First-principles data

gaseous La(NHMe)3, name: tris(methylamido)lanthanum
functional: ωB97M-V//ωB97X-D3(BJ)
remark: not checked against measurements
vertical ionization energy: 7.65 eV
adiabatic ionization energy (the cation is rearranged): 6.93 eV
adiabatic electron affinity: 0.07 eV
anion vertical detachment energy: 0.21 eV

gaseous SbCl3(NMe3), name: trichloro(trimethylamine)antimony
functional: B2GP-PLYP-D3(BJ)//ωB97X-D3(BJ)
remark: not checked against measurements
vertical ionization energy: 9.08 eV
adiabatic ionization energy (the cation is in loosely held pieces): 7.83 eV
adiabatic electron affinity: 1.50 eV
anion vertical detachment energy: 3.34 eV

gaseous YCl2(NMe2), name: dichloro(dimethylamido)yttrium
functional: B2GP-PLYP-D3(BJ)//ωB97X-D3(BJ)
remark: not checked against measurements
vertical ionization energy: 8.58 eV
adiabatic ionization energy: 7.93 eV
vertical electron affinity: 0.85 eV
adiabatic electron affinity: 1.01 eV
anion vertical detachment energy: 1.19 eV

gaseous Si(tBu)Cl3, name: (tert-butyl)trichlorosilane
functional: CCSD(T)//ωB97X-D3(BJ)
remark: not checked against measurements
vertical ionization energy: 10.55 eV
adiabatic ionization energy: 9.59 eV
anion vertical detachment energy: 2.22 eV

gaseous GaH2(hmds), name: (bis(trimethylsilyl)amido)dihydridogallium
functional: r2SCAN-D4//ωB97X-D3(BJ)
remark: this method's mean absolute error is over its lab check's limit
vertical ionization energy: 8.33 eV

gaseous CoH(iPr-amd), name: (N,N'-diisopropylacetamidinato)hydridocobalt
functional: ωB97M-V//ωB97X-D3(BJ)
remark: not checked against measurements; not a one-electron transition, so may not be a spectrum's first strong band
vertical ionization energy: 7.50 eV

gaseous B(iPr)3, name: triisopropylborane
functional: r2SCAN-D4//ωB97X-D3(BJ)
remark: this method's mean absolute error is over its lab check's limit
vertical ionization energy: 8.85 eV

gaseous PtCl2(PMe3), name: dichloro(trimethylphosphine)platinum
functional: PBE0-D3(BJ)//ωB97X-D3(BJ)
remark: not checked against measurements
vertical ionization energy: 8.15 eV
adiabatic ionization energy: 7.92 eV
vertical electron affinity: 1.07 eV
adiabatic electron affinity: 1.57 eV
anion vertical detachment energy: 2.75 eV